First-principles data

We ran r2SCAN meta-GGA on a neutral Mg-site vacancy (site 2 of 2) in rhombohedral ordered Mg0.6Zn0.4O (No. 166) (40-atom cell, from the pure elements) (remark: doubtful: it includes the strain energy of another functional's geometry) and found that its defect formation energy is 8.33 eV. We ran DFT-LDA on a (11-20) slab of rhombohedral ordered GaP0.5Sb0.5 (No. 160) (6.1 Å film) and found that its surface energy is 0.72 J/m².